Calculated properties

* aluminium nitride (AlN), Ca-Zn pair (Ca_Al–Zn_Al), charge -1, spin 1/2, about Cs symmetry, nucleus: Al with 4 N at 1.86 to 1.89 Å, 1.86 Å from the atom with the most spin, mean of 2 alike: DD-PBE0 on HSE06 geometries ²⁷Al nuclear quadrupole coupling constant (NQCC) -4.13 MHz, Voronoi spin population of the atom -0.002 electrons
* theta-aluminum(III) oxide (No. 12), Hf-on-Al substitution (Hf_Al), charge 0, spin 1/2, on the Al site with 6 O at a mean 1.93 Å, about Cs symmetry, nucleus: Al with 6 O at 1.84 to 2.00 Å, 4.39 Å from the atom with the most spin: r2SCAN on HSE06 geometries (remark: the sign means little, as η is near 1) ²⁷Al nuclear quadrupole coupling constant (NQCC) 4.14 MHz